Calculations on trigonal CaMg2Sb2 [P-3m1, no. 164] with r2SCAN + spin-orbit coupling (remark: The undoped crystal's own electrons and holes change the coefficient by 10 μV/K or more up to 10¹⁸ per cm³ at 900 K, and the second set's often at heavier doping and lower temperature too. Those values hang on the gap, and on giving electrons and holes the same relaxation time. r2SCAN usually makes a gap too narrow. HSE06 gives these bands a gap of 1.14 eV) yield a undoped Seebeck coefficient (600 K) of -146 μV/K and a undoped Seebeck coefficient (900 K) of -150 μV/K.
Calculations on tetragonal Ca2ZnSbN [P4/mmm, no. 123] with r2SCAN + spin-orbit coupling (remark: The undoped crystal's own electrons and holes change the coefficient by 10 μV/K or more up to 10²¹ per cm³ at 300 K, up to 10²¹ at 600 K and up to 10²¹ at 900 K, and the second set's often at heavier doping and lower temperature too. Those values hang on the overlap, and on giving electrons and holes the same relaxation time. r2SCAN can close a real gap. HSE06 gives these bands no gap) yield a undoped Seebeck coefficient (a, 300 K) of -2 μV/K, a undoped Seebeck coefficient (a, 600 K) of -7 μV/K, a undoped Seebeck coefficient (a, 900 K) of -18 μV/K, a undoped Seebeck coefficient (c, 300 K) of 25 μV/K, a undoped Seebeck coefficient (c, 600 K) of 42 μV/K and a undoped Seebeck coefficient (c, 900 K) of 47 μV/K.